Simulation summary

Compound  Symmetry  Case  Functional  Remark  Result
HCOOH(a) → COOH(a) + H(a) on the Mo(111) facet  -  -  RPBE//rev-vdW-DF2  not checked against measurements  reaction energy (each species adsorbed separately) -0.36 eV
Sn-substitutional S in freestanding ML 1T-SnS2  -  -  rev-vdW-DF2  one charge is never the lowest in HSE06 (negative U); such values missed their lab check  transition level above valence band (+2/+1) 0.02 eV; transition level below conduction band (+2/+1) 1.46 eV; transition level relative to the vacuum level (+2/+1) -6.92 eV; transition level above valence band (+1/0) -0.23 eV; transition level below conduction band (+1/0) 1.72 eV; transition level relative to the vacuum level (+1/0) -7.18 eV
gaseous Co(NMe2)  -  name: (dimethylamido)cobalt  ωB97M-V//ωB97X-D3(BJ)  -  Co 4s share of the extra electron's orbital in the relaxed anion 65 %; Co 3d share of the extra electron's orbital in the relaxed anion 27 %; share of the extra electron's orbital in the relaxed anion that lies outside the free atoms' occupied shells 5 %; root-mean-square radius of the extra electron's orbital in the relaxed anion 1.9 Å
Σ3 (110) twist grain boundary in L12 Al3Sc  -  -  r2SCAN meta-GGA  not checked against measurements  grain boundary energy 1.082 J/m²; excess volume per area 0.46 Å
fluorinated monoclinic HfO2(001), with 7.6 bridging F per nm²  -  Cl atom (bonded to Hf of the surface) of reacted SiMe3Cl (split into C3H9Si (on O) and Cl (on Hf)), coverage 0.95 per nm²  r²SCAN ΔSCF on r²SCAN+rVV10 geometries  not checked against measurements; one of several forms of this termination; the surface is metastable, as it has a lower form; other products may be lower  core-level Cl 2p3/2 binding-energy shift (relative to Cl bonded to Si in gaseous SiMe3Cl) -1.70 eV; initial-state part of the Cl 2p3/2 shift (relative to Cl bonded to Si in gaseous SiMe3Cl) -0.21 eV; final-state (screening) part of the Cl 2p3/2 shift (relative to Cl bonded to Si in gaseous SiMe3Cl) -1.49 eV
amorphous InGaZnO4  -  Zn atom (bonded to 6 O; to 5 O without the defect; 3.24 Å from the defect) at an O vacancy (charge 0; the missing O was bonded to 1 In, 1 Ga and 2 Zn; nearest metals Ga at 1.7 Å, Zn at 1.8 Å, Zn at 2.3 Å, In at 2.4 Å and Zn at 3.2 Å)  r2SCAN meta-GGA  such values missed their lab check; a learned potential made the glass  quadrupole coupling C_Q of ⁶⁷Zn -5.4 MHz; field-gradient asymmetry η 0.44
RuAl  Pm-3m  Ni incorporated on the Al sublattice  RPBE on r²SCAN geometries  not checked against measurements  solution energy (against bulk Ni and bulk Al) 1.79 eV
O vacancy with one H inside, in amorphous InZnO (cation ratio In:Zn = 2:1)  -  total charge 0, r(H–Zn) = 1.77 Å, r(H–In) = 2.02 and 2.14 Å, r_min(H···O) = 2.35 Å  r2SCAN meta-GGA  a learned potential made the glass  Bader charge of H -0.48 e
a-InGaZnO (In:Ga:Zn = 1:3:6)  -  O atom (bonded to 2 Ga and 2 Zn; 3.30 Å from the defect) at interstitial H (charge +1; as a hydroxyl; nearest metals Zn at 2.4 Å, Ga at 2.5 Å, Zn at 2.6 Å, Zn at 2.8 Å and Zn at 2.9 Å)  r2SCAN meta-GGA  such values missed their lab check; a learned potential made the glass  quadrupole coupling C_Q of ¹⁷O 3.49 MHz; field-gradient asymmetry η 0.57
Cl_i in a-In-Ga-O (In:Ga = 1:2)  -  site where the -1 charge state is a chloride anion, Cl coordinated to three In atoms at 2.53, 2.53 and 2.71 Å, E_F at the conduction band edge, with respect to 1/2 Cl2  HSE06 (relaxed in HSE06)  a learned potential made the glass; not checked against measurements; one site in one model; includes a lasting rearrangement of the glass  formation energy (charge -1) -0.45 eV
heavily doped InGaZnO4 (R3m) in which 3.1×10²¹ aluminum atoms per cm³ replace 25% of the indium atoms  -  non-SOC calculation, crystal with distinct Ga and Zn layers, ordered array of charge-neutral dopants, undoped lattice constants from r2SCAN  LAK on r²SCAN geometries  the same calculation in HSE06 missed its lab check  theoretical change in the band gap on doping (between the host-like band edges) 0.025 eV
BPSG oxide with atomic ratios B/Si = 3/14 and P/Si = 2/14 (simulation cell Si28B6P4O75)  -  reaction P-O + NH3 → P-NH2 + H-O of one molecule with one P-O bond, minimum over the sampled bonds of this type  PBE0-D3(BJ) on r²SCAN+rVV10 geometries  barely checked against measurements; the glass is a bond-switching model; probably about 0.2 eV too low, to judge by coupled cluster on molecules  transition-state energy (relative to the free gas and the empty glass) 1.04 eV
CdTe  F-43m  1/2[1-10](111) slip, shuffle set, p = 2×10²⁰ cm⁻³  HSE06 on r²SCAN geometries  not checked against measurements  unstable stacking fault energy (also relaxed sideways) 443 mJ/m²
Cl on O's site in amorphous In-Ga-Zn oxide (In:Ga:Zn = 2:1:1)  -  at an O site originally bonded to In at 2.02 Å, In at 2.06 Å, In at 2.12 Å, Fermi level at the conduction band minimum, against ½Cl2 and ½O2  HSE06 hybrid DFT  a learned potential made the glass; not checked against measurements; one site in one model  formation energy (charge +1) 1.84 eV
a-In-Zn-O (cation ratio In:Zn = 1:3)  -  O atom (neighbours Zn at 1.92 Å (which has 4 O), Zn at 1.94 Å (4 O), In at 2.05 Å (3 O); 2.83 Å from the defect) at an O vacancy (charge +1; the missing O was bonded to 2 In and 2 Zn; nearest metals In at 1.8 Å, In at 2.3 Å, Zn at 2.5 Å, Zn at 2.9 Å and Zn at 2.9 Å)  r2SCAN meta-GGA  not checked against measurements; a learned potential made the glass; it may ionize in a larger cell; this form is never the stable one in HSE06  isotropic ¹⁷O hyperfine coupling -68.0 MHz; principal ¹⁷O hyperfine value (smallest in size) -49.0 MHz; principal ¹⁷O hyperfine value (middle in size) -50.0 MHz; principal ¹⁷O hyperfine value (largest in size) -105 MHz
wurtzite GaN  P63mc  B on Ga's site next to B on Ga's site, in its lowest form at each charge  r2SCAN meta-GGA  the pair may not be bound; not checked against measurements  relaxation volume (charge 0) -25.8 Å³; slope of the formation energy with tensile biaxial strain in the (001) plane (charge 0) 492 meV/%; slope of the formation energy with tensile strain under uniaxial stress along [100] (charge 0, minimum over orientations) 165 meV/%; slope of the formation energy with tensile strain under uniaxial stress along [100] (charge 0, maximum over orientations) 167 meV/%
non-crystalline Ga2O3  -  O atom (of a hydroxyl; neighbours Ga at 1.89 Å (which has 4 O), Ga at 1.99 Å (5 O); H at 0.985 Å; 0.98 Å from the defect) at interstitial H (charge +1; as a hydroxyl; nearest metals Ga at 2.4 Å, Ga at 2.5 Å, Ga at 2.8 Å, Ga at 3.3 Å and Ga at 3.3 Å), 1 eV smearing, energy calibration from the experimental ZnO peak position  r²SCAN with half a core hole  such values missed their lab check; a learned potential made the glass; includes a lasting rearrangement of the glass  onset of the O K-edge absorption (where the cross-section reaches 0.25 Mb) 534.74 eV; centroid of the O K-edge absorption (over 528 to 548 eV) 540.67 eV; peak energy of the O K-edge absorption (the only peak) 540.1 eV
ZrSiO4  I41/amd  vacancy of O next to interstitial H, charge -1, C1 symmetry, local vibrational mode: the highest of 2  r2SCAN meta-GGA  -  harmonic wavenumber 1484 cm-1
a-InGaZnO (In:Ga:Zn = 4:1:1)  -  Ga atom (bonded to 5 O; 3.75 Å from the defect) at interstitial H (charge -1; as a hydroxyl; nearest metals Zn at 2.3 Å, In at 2.5 Å, In at 2.6 Å, In at 2.6 Å and In at 2.8 Å)  LAK on r²SCAN geometries  such values missed their lab check; a learned potential made the glass; it may ionize in a larger cell; metals trap two of the electrons, and in HSE06 such forms are almost never as stable as charge +1  quadrupole coupling C_Q of ⁷¹Ga -20.8 MHz
a-InGaZnO (In:Ga:Zn = 2:1:2)  -  In atom (neighbours O at 2.14, 2.15, 2.27 and 2.30 Å; nearest metal Zn at 3.29 Å; 2.18 Å from the defect) with the most spin in its sphere at an O vacancy (charge +1; the missing O was bonded to 1 In and 3 Zn; nearest metals In at 2.2 Å, Zn at 2.2 Å, Zn at 2.3 Å, Zn at 2.5 Å and Zn at 3.7 Å)  HSE06 on r²SCAN geometries  a learned potential made the glass; it may ionize in a larger cell; this form is never the stable one in HSE06  net s spin on the atom (in its PAW sphere) 0.180 electrons; net p spin on the atom (in its PAW sphere) 0.068 electrons; net d spin on the atom (in its PAW sphere) 0.003 electrons
InAl7N8  Cm  interstitial Li, an ordered alloy  HSE06 hybrid DFT  -  distance from the Li atom to its nearest neighbour, N (charge +1) 1.87 Å
LuPt2Si2  I4/mmm  -  HSE06 hybrid DFT  not checked against measurements; the lattice has imaginary phonons at 295 K in one or more functionals  ballistic conductance per area (across the (001) plane) 0.733 ×10¹⁵ S/m²; ballistic conductance per area (across the (100) plane) 0.611 ×10¹⁵ S/m²; ballistic conductance per area (across the (110) plane) 0.592 ×10¹⁵ S/m²; ballistic conductance per area (across the (101) plane) 0.642 ×10¹⁵ S/m²; ballistic conductance per area (across the (111) plane) 0.613 ×10¹⁵ S/m²; ballistic conductance per area (mean over all planes) 0.662 ×10¹⁵ S/m²
Cu (100) surface, no adsorbates  -  etch step CHF3(g) → CHF2 (on 1 Cu) + F (on 3 Cu) (CHF3 breaking its C-F bond), 1.01 nm^2 surface supercell  transition-state theory on rev-vdW-DF2//r²SCAN+rVV10  not checked against measurements  log10 of the rate of crossing the barrier in s⁻¹ (from the gas at 1 Torr, per free site, 25 °C) -20.2; log10 of the rate of crossing the barrier in s⁻¹ (from the gas at 1 Torr, per free site, 250 °C) -10.0; log10 of the rate of crossing the barrier in s⁻¹ (from the gas at 1 Torr, per free site, 600 °C) -4.2; log10 of the rate constant of crossing the barrier in s⁻¹ (from the adsorbed state, 25 °C) -11.7
amorphous Si3N4 with F and NH surface densities of 4.3 and 4.3 nm⁻², respectively  -  full inhibitor layer of butanethiol (bound by BuSH → C4H9S* + H*, opening a bond of the surface), surface cell area 1.16 nm², 1.7 molecules nm⁻²  r²SCAN+rVV10  one patch of a glass that a learned potential made; sensitive to the site; the slab has a lower form; this layer may not form  diameter of the widest opening once the most weakly held molecule is removed 7.5 Å; fraction of the surface covered by the molecules' van der Waals spheres 0.54; diameter of the widest opening 4.5 Å; mean height of the molecules' top atoms above the surface 4.8 Å
bare α-Al2O3(0001)  -  ordered monolayer of the thiol C2H6S (R-SH → RS* + H*, R = ethyl, H* on a surface anion), 3.41 molecules per nm², 2 per cell  rev-vdW-DF2  this kind of calculation missed its lab check; such changes were mostly too negative  change in work function on coating (the step in the vacuum level, with no band bending) 1.10 eV
isolated neutral Si–P diatomic system  -  most stable electronic state found, E = 0 for the dissociated atoms  scalar-relativistic ωB97M-V  not checked against measurements  interaction energy (0.9 Å apart) 83.36 eV; interaction energy (1 Å apart) 56.37 eV; interaction energy (1.1 Å apart) 37.71 eV; interaction energy (1.2 Å apart) 24.14 eV; interaction energy (1.3 Å apart) 14.27 eV; interaction energy (1.4 Å apart) 7.342 eV
N-incorporated SiO2 on Si(110)  -  N atom (bonded to 3 Si at 1.72 to 1.75 Å; 0.0 Å from the defect's centre; 0.2 Å into the Si from the interface) at an N dangling bond (backed by two Si) (charge 0; spin moment 1 μB; 0.2 Å into the Si from the interface) in a stack  HSE06 ΔSCF  atoms' shifts narrowly missed their lab check; one small model of the interface; the mean of any spin-split line; the defect has rebonded away from its first site  core-level N 1s binding energy (from the valence band maximum of Si, calibrated to one measured line) 396.90 eV
H2O(a) → OH(a) + H(a) on the Pt(111) facet  -  -  rev-vdW-DF2  -  O-H distance in the transition state (breaking bond) 1.67 Å; magnitude of the transition state's imaginary frequency (rigid slab) 410 cm-1; net Bader charge on the adsorbate in the transition state -0.16 e; zero-point correction to the forward barrier -0.14 eV
Ru4 cluster adsorbed on clean MgO(100)  -  prior to any reaction with the substrate  rev-vdW-DF2  the same calculation in r2SCAN+rVV10 missed its lab check  energy of the heaped or upright form less the flat-lying form 0.68 eV
Ta  Im-3m  Cl interstitial, minimum-energy position, CN = 6 (Cl–Ta), via dissociation of HCl into dissolved Cl and free H2  PBEsol on rescaled r²SCAN geometries  not checked against measurements  solution energy (without zero-point energy) 2.53 eV; solution energy (with zero-point energy from r2SCAN) 2.55 eV
wurtzite CoO(0001) with 5.7 bridging OH per nm² (a model of native cobalt oxide)  -  inhibitor layer of acetic acid (bound by AcOH + OH* → C2H3O2* + H2O), simulation cell cross-section 1.40 nm²  rev-vdW-DF2//r²SCAN+rVV10  r2SCAN+rVV10 missed its lab check on layers' densities and losses; this method nearly closes the oxide's gap  reaction energy per added molecule (from 0 to 0.7 per nm²) -0.84 eV; reaction energy per added molecule (from 0.7 to 1.4 per nm²) -0.88 eV; reaction energy per added molecule (from 1.4 to 2.1 per nm²) -0.85 eV; reaction energy per added molecule (from 2.1 to 2.8 per nm²) -0.96 eV; reaction energy per added molecule (from 2.8 to 3.6 per nm²) -0.92 eV; reaction energy per added molecule (from 3.6 to 4.3 per nm²) -0.95 eV
gas-phase dissociation ZnCl(O2CH)⁻ → Zn(O2CH)⁻ (rearranged) + Cl  -  -  ωB97M-V//ωB97X-D3(BJ)  not checked against measurements  dissociation energy at 0 K 3.42 eV